AlN, Re(Al), charge +3, spin 1/2, about Cs symmetry, nucleus: Al with 4 N at 1.84 to 1.98 Å, 3.22 Å from the atom with the most spin, mean of 2 alike by r²SCAN on HSE06 geometries (remark: the isotropic part lacks core polarization) => isotropic ²⁷Al hyperfine coupling a 20.7 MHz, axial ²⁷Al hyperfine coupling b (A∥ = a + 2b) 2.52 MHz
α-Al₂O₃, C(O)-Si(Al) complex, charge +1, spin 1, about C1 symmetry, nucleus: Al with 5 O at 1.83 to 2.03 Å and 1 C at 2.14 Å, 2.14 Å from the atom with the most spin by DD-PBE0 on HSE06 geometries (remark: the isotropic part lacks core polarization) => isotropic ²⁷Al hyperfine coupling a 16.3 MHz, axial ²⁷Al hyperfine coupling b (A∥ = a + 2b) 4.09 MHz